Calculated properties

GaSc3O6 in R3, +1% biaxial strain in the (0001) plane, other dimensions held by optB88-vdW → computed energy band gap 4.1 eV
Cd₄SeTe₃ in Pmm2 by PBEsol → computed energy band gap 0.5 eV